DFT results

CH₃CH₂I* → CH₃CHI* + H* on Ru(0001) precovered with 1.3 dmbd nm⁻², 1.59 nm² cell, dmbd: 2,3-dimethylbutadiene by harmonic transition-state theory on optB88-vdW//rev-vdW-DF2 (remark: the same calculation in rev-vdW-DF2 missed its lab check on clean surfaces' barriers; any barrier to entering the layer is left out; only an estimate, as no saddle converged; further bonds break past the saddle) → log10(sr) at 300 °C, with sr the reactive sticking coefficient without blocking by the layer -5.1
reaction MoH2Cp2* → MoH2(cyclo[CCHCHCHCH])(Cp)* + H* on Mo(110) by harmonic transition-state theory on r²SCAN+rVV10//rev-vdW-DF2 (remark: the same calculation in rev-vdW-DF2 missed its lab check on barriers; it probably has a faster way to split) → log10 of the reactive sticking probability at 300 °C 0.0
the reaction (CH3)3CNH2* → CH3C(CH2)(CH3)NH2* + H* on Ir(111) precovered with 2.9 CH2CHCH2 per nm², 1.03 nm² cell by harmonic transition-state theory on rev-vdW-DF2 (remark: this method missed its lab check on clean surfaces' barriers; any barrier to entering the layer is left out; may be too fast, as any rise to the separated fragments isn't counted) → log10(sr) at 300 °C, with sr the reactive sticking coefficient without blocking by the layer -1.4